the reaction CH2C* → CH2* + C* on Al-terminated D023-ZrAl3(110) / rev-vdW-DF2 / C–C separation in the transition state of the bond undergoing scission 2.17 Å / imaginary frequency of the transition state (magnitude, rigid slab) 463 cm-1 / net Bader charge of the adsorbate at the transition state -3.14 e / ZPE correction to Ea,fwd -0.09 eV
the reaction CHCH(CH)O* → CHCHO* + CH* on Rh(100) / rev-vdW-DF2 / C–C separation in the transition state of the bond undergoing scission 1.83 Å / imaginary frequency of the transition state (magnitude, rigid slab) 594 cm-1 / net Bader charge of the adsorbate at the transition state -0.84 e / ZPE correction to Ea,fwd -0.08 eV